Simulation summary

According to HSE06 hybrid DFT, In2AlGaP2Sb2 (Cm, no. 8) has a calculated electronic band gap of 1.01 eV.

According to r²SCAN+D3(BJ), La2YLuO6 (P-6m2, no. 187) has a calculated electronic band gap of 2.24 eV.

According to r²SCAN+SOC, YRh3Al2 (P6/mmm, no. 191) (fixed YCu3Al2 cell) has a calculated electronic band gap of 0.00 eV.

At the HSE06+D3(BJ) level, La4TeSe3Cl4 (Fmm2, no. 42) (remark: doubtful: it relaxed to a cell whose proportions differ from the given one's by over 8%) shows a calculated electronic band gap of 2.83 eV.